| crystal | symmetry | system | theory | isotropic ¹³C hyperfine coupling constant [MHz] | ¹³C anisotropic hyperfine parameter b (A∥ = a + 2b) [MHz] | spin density integrated over the atom's Voronoi cell [electrons] |
|---|---|---|---|---|---|---|
| 4H-silicon carbide | P63mc | complex formed by a Cl-on-C substitution and a N-on-C substitution (ClC–NC), 4H polytype, charge +1, spin 1/2, on the hexagonal site of C and the hexagonal site of C, about C1 symmetry, nucleus: C with 4 Si at 1.87 to 1.90 Å, 4.41 Å from the atom with the most spin | DD-PBE0 on HSE06 geometries | 23.3 | 1.39 | 0.015 |
| cubic diamond (carbon) | - | complex formed by a substitutional B impurity and a substitutional N impurity (BC–NC), charge -1, spin 1/2, about Cs symmetry, nucleus: C with 4 C at 1.53 to 1.55 Å, 2.36 Å from the atom with the most spin, mean of 2 alike | PBEsol on HSE06 geometries | 35.0 | 2.19 | 0.026 |